As vacancy in the interfacial region of pseudomorphic In0.5Al0.5As on In0.5Ga0.5As(001), In0.5Al0.5As side of interface 1, d = 2.2 Å, NN = 2 Al + 2 In
functional: hybrid DFT (HSE06)
remark: one site in one model; one charge is only metastable; this method missed its lab check
defect transition level above the valence band of In0.5Ga0.5As for charge +3 → +2, without lattice relaxation after the transition: 0.48 eV
reorganization energy in the final charge state, q = +3 → +2: 0.52 eV
configuration coordinate displacement ΔQ for the +3/+2 transition: 9.7 amu^½ Å